Calculated properties

At the binary-encounter-Bethe (BEB) theory on G0W0 levels//ωB97X-D3(BJ) level, gaseous Ga(OSiH3) (name: (siloxo)gallium) (remark: not checked against measurements) shows a total ionisation cross section σ_ion for 10 eV electrons of 0.00178 Å², a total ionisation cross section σ_ion for 12 eV electrons of 0.445 Å², a total ionisation cross section σ_ion for 15 eV electrons of 1.64 Å², a total ionisation cross section σ_ion for 20 eV electrons of 3.77 Å², a total ionisation cross section σ_ion for 30 eV electrons of 6.54 Å² and a total ionisation cross section σ_ion for 50 eV electrons of 8.74 Å².

At the r2SCAN+rVV10 level, single K atom on freestanding monolayer 1H-MoS2 with a top-and-bottom S pair both substituted by O (remark: not checked against measurements) shows a through-sheet diffusion barrier from where the atom lands of 9.48 eV.

According to PBEsol ΔSCF on r2SCAN geometries, Mg on Si's site next to Si on C's site in 4H-SiC (P63mc) (4H polytype, charge 0, on the Si site with 4 C at 1.88 to 1.89 Å and the C site with 4 Si at 1.89 Å, atom: Si with 3 Si at 2.20 Å and 1 Mg at 2.44 Å, part of the defect) (remark: such values missed their lab check; the frozen core may make Si's shifts 10 to 20% too large; less sure, as charge may have moved towards the hole) has a Si 2p BE shift referenced to the mean over Si sites in the pristine host of -1.63 eV.

According to PBE0-D3(BJ)//ωB97X-D3(BJ), the product complex of the gas-phase protolysis Ta(CH3O)5 + HCOOH → Ta(CH3O)4(HCOO) + CH3OH (singlet) (remark: not checked against measurements) has a H − H(separated reactants) at 298 K of -109.7 kJ mol⁻¹.

According to rev-vdW-DF2, an ordered monolayer of the phosphonic acid C4H11O3P (R-PO(OH)2 → RPO3* + H2, R = butyl) on clean NiAl(110) surface (3.46 molecules per nm², 2 per cell) (remark: not checked against measurements; the molecules pull a cation off the surface, and may etch it) has an energy of reaction per attached molecule starting from the unfunctionalised substrate and the gas (negative if downhill) of -3.15 eV and an energy change per unit area on reaction of the gas with the uncoated surface (negative if energy is released) of -10.9 eV/nm².

At the r2SCAN+rVV10//rev-vdW-DF2 level, the reaction Ru(PhEt)* → Ru(cyclo[C(CH2CH2)CHCHCHCHCH])* + H* on Ru(10-15) precovered with 13.3 O per nm² (1.35 nm² cell, PhEt: ethylbenzene) (remark: the same calculation in rev-vdW-DF2 missed its lab check on clean surfaces' barriers; the surface itself rearranges; the search may have missed a lower arrangement of the layer) shows an ETS − EIS, with the adsorbed reactant as initial state of 2.21 eV.

According to RPBE on r2SCAN geometries, Re_Pt at the (111) CTB in platinum (Pt) (No. 225) (remark: not checked against measurements; the reference site may not be converged) has an E_seg at the site nearest the fault plane, negative for binding of -0.059 eV.

At the PBEsol on rescaled r2SCAN geometries level, C at a vacancy trap on the B sublattice of zirconium diboride (ZrB2) (No. 191) (C next to 3 B) (remark: not checked against measurements) shows an interstitial C–vacancy binding energy without zero-point correction (positive = attractive) of 6.28 eV and a trapping energy of interstitial carbon at the vacancy (positive if trapping is favourable, including r2SCAN zero-point energy) of 6.33 eV.